reaction of H2O2 with Zr(OH)3–OZr(OH)3 (model compound for ZrO2) in water that cleaves the Zr–O linkage but not the reagent's O–O bond, pathway with the entering group first bound to the metal, at 1 M etchant with 3 more explicit waters by r²SCAN-D4/SMD//B3LYP-D4 (remark: this method missed its lab check; the change with temperature is unreliable; the metal has fewer neighbors than in many solids, so may react far more easily than its film; the metal may hold too few waters; ωB97M-V's barriers on metals are below measured ones; forms with a further bridge, which can be much lower, were left out) → lg(k/s⁻¹) per bond from Eyring theory at 80 °C and c(etchant) = 1 mol/L 4.3